Within HSE06 hybrid DFT, the (001) surface of scheelite strontium tungstate in No. 88 (top layer 2 O, then SrW, from the bulk band edges) is found to have an ionization energy of 8.4 eV.
Within r2SCAN+rVV10, the (0001) surface of rhombohedral indium monotelluride in No. 160 (top layer Te, then In, from the bulk band edges) is found to have an ionization energy of 4.8 eV.
The (01-15) surface of rhombohedral Ba3Ta2O8 in No. 166 (top layer O, then 2 O, from the bulk band edges) was studied in r2SCAN meta-GGA, where its ionization energy equals 6.5 eV.
Within r2SCAN meta-GGA, the (001) surface of TiSn3O8 in Immm (ending in 2 O over TiSn3O4, from the bulk band edges) is found to have an ionization energy of 7.7 eV.